When tetragonal Sc2NiPtCu2Sn2 (space group P-4m2) is calculated with mBEEF (remark: doubtful: the cell and its end members may not have kept one structure), the ΔH_mix relative to ScPtCuSn (F-43m) and ScNiCuSn (F-43m) is 1.608 meV per atom.